Computed values

Q: What does r2SCAN molecular dynamics give for the recoil ejection of TiO from the surface of O/TiN(100) at a coverage of 1.4 atoms/nm² on the initially bare surface (kick along the outward normal to the group TiO as a whole, which has 5 Ti-N bonds to the surface and whose Ti lies 1.66 Å below the highest atom, 0.71 nm² cell at 0 K, one trajectory after a recoil of 7.891 eV)?
A: The TiO kinetic energy perpendicular to the surface at 167.54 fs is 0.27 eV.